Computed values

Formula; Symmetry; System; measured; Functional; Remark; Result
GaCd2CuTe4; I-42m; -; -; r²SCAN+rVV10; -; mean atomic volume 30.6 Å^3/atom
Al4Mo2Zr(001) slab; I4/mmm; -; -; r²SCAN; -; surface energy γ 2.16 J m⁻²
Mg3SeS2; P-3m1; temperature: 300; -; Boltzmann equation in r²SCAN; -; "mean phonon thermal conductivity at 300 K calculated with the r2SCAN functional 5.7 W/m-K; lowest directional κL at 300 K (r2SCAN, phonon BTE) 5.14 W/m-K; κL anisotropy (max/min) at 300 K from the r²SCAN phonon BTE 1.17; average phonon linewidth-to-frequency ratio at 300 K from the Boltzmann transport equation with r2SCAN 1.90 %; off-diagonal share of the lattice thermal conductivity at 300 K from r2SCAN Boltzmann transport 5.00 %"
Na4TiO4; P-1; -; -; HSE06; -; formation energy per atom -2.18 eV per atom
ZnAl10O16; R3m; -; -; r²SCAN, of the electrons alone, at long wavelengths; -; "index of refraction 1.743; double refraction 0.015"
HgAg5Ba2; Cmcm; -; -; r²SCAN+rVV10; -; mean atomic volume 26.0 Å^3/atom
Ga6Co5Mn; P4/mmm; -; -; r²SCAN; -; K0 157 GPa
LaCr3(BO3)4; R32; temperature: 300, mass of: La, mass: 45.0; -; Boltzmann equation in the hybrid HSE06, with La's mass set to 45; without scattering by spins; "average lattice thermal conductivity at 300 K from the Boltzmann transport equation (HSE06, mass of one element changed) 11.10 W/m-K; phonon thermal conductivity κph in the best heat-conducting direction at 300 K from HSE06 Boltzmann transport, with the mass of one atomic species altered 12.21 W/m-K; lowest directional κL at 300 K from the HSE06 phonon Boltzmann transport equation with one element's mass modified 10.54 W/m-K; phonon thermal conductivity anisotropy (highest/lowest direction) at 300 K from the Boltzmann equation in HSE06, with mass substitution on one element 1.16; average isotopically pure lattice thermal conductivity at 300 K (BTE, HSE06, atomic mass of one element changed) 11.17 W/m-K; a-axis lattice thermal conductivity at 300 K (BTE, HSE06, atomic mass of one element modified) 10.54 W/m-K"
MnSrSbF; P4/nmm; -; -; r²SCAN; -; "shear elastic modulus 29 GPa; Young's modulus 72 GPa"
In2ZnTeS3; P2/m; -; -; r²SCAN's bands fitted to HSE06's (with spin-orbit coupling); -; energy gap Eg of the band structure used, at the HSE06+SOC level 1.55 eV
Ta2N; P-3m1; -; -; r²SCAN; -; "plasma energy ħω_p (r2SCAN) 6.33 eV; r2SCAN square-wire resistivity ρ (w = 8 nm, T = 300 K) 21.4 μΩ·cm; phonon contribution to the resistivity at 77 K (Ziman formula, r2SCAN meta-GGA) 2.67 μΩ·cm; τ_Drude (300 K, r2SCAN) 6.8 fs; temperature coefficient of resistivity (TCR) due to electron-phonon scattering at 300 K, calculated with r2SCAN 0.391 % per K; ratio of the resistivity along the least conductive direction to that along the most conductive 1.76"
US2O9; P-1; -; -; r²SCAN+rVV10; -; "κ_lat along the a axis at 300 K from the phonon Boltzmann equation in r2SCAN 1.25 W/m-K; b-axis κl at T = 300 K obtained by solving the BTE with the r²SCAN functional 1.27 W/m-K; κL along c at 300 K (r2SCAN-BTE) 1.49 W/m-K; phonon mean free path at 50% cumulative lattice thermal conductivity at 300 K (BTE, r2SCAN) 14.4 nm; direction-averaged phonon thermal conductivity of the isotopically pure crystal at 300 K from the Boltzmann transport equation with r2SCAN 1.34 W/m-K; four-phonon contribution to the total scattering rate of heat-carrying phonons at 300 K (BTE, r2SCAN) 34.2 %"
Mn2In2O7; Fd-3m; temperature: 300, mass of: In, mass: 175.0; -; Boltzmann equation in r²SCAN, with In's mass set to 175; without scattering by spins; "directionally averaged κL at 300 K from the r2SCAN phonon BTE with one element's mass altered 2.85 W/m-K; phonon thermal conductivity κph in the highest-κ direction at 300 K, from the Boltzmann equation with r2SCAN and a modified mass for one element 2.85 W/m-K; lattice thermal conductivity along the least conductive direction at 300 K (BTE, r2SCAN, one element's atomic mass modified) 2.85 W/m-K; ratio of κph along the most conductive direction to that along the least conductive at 300 K with one element assigned a different mass (Boltzmann transport, r²SCAN meta-GGA) 1.00; r2SCAN BTE isotope-pure κph at T = 300 K, averaged over directions, with one element assigned a different mass 2.86 W/m-K; lattice thermal conductivity along the a axis at 300 K from the Boltzmann transport equation in r2SCAN with the atomic mass of one element changed 2.85 W/m-K"
InAgMg14; P4/mmm; -; -; Meep, on r²SCAN; -; "WGP extinction ratio at 365 nm 20.8 dB; TM transmittance of the wire-grid polarizer at 365 nm 82 %"
Ca3Nb2O8; C2/m; -; Ca3Nb2O8 (phase not stated): density = 4.23 g/cm³; r²SCAN+rVV10; -; "crystallographic density Dx 3.89 g cm⁻³; energy relative to competing phases 120 meV/atom; cohesive energy (E_coh) 6.46 eV per atom"
pirquitasite (SnZnAg2S4); I-4; (100)-oriented surface; -; r²SCAN; -; surface energy γ 0.54 J m⁻²